First-principles data

At the PBEsol level, triclinic NiGeO2 (space group P1, No. 1) (under an applied pressure of 2 GPa) (remark: doubtful: the gap is so narrow that the bands may be crossed or inverted) shows a calculated E_g (direct) of 0.056 eV.
According to LDA, trigonal CaRbSbBr6 (space group P312, No. 149) (remark: doubtful: it relaxed to a cell whose proportions differ from the given one's by over 8%) has a calculated E_g (direct) of 2.778 eV.
At the mBEEF level, monoclinic AgPtO2 (space group P2/m, No. 10) shows a calculated E_g (direct) of 1.075 eV.
According to TPSSh, Cs2Al2Se3S (space group Pm) has a calculated E_g (direct) of 4.070 eV and an optical transition energy (median) of 7.530 eV.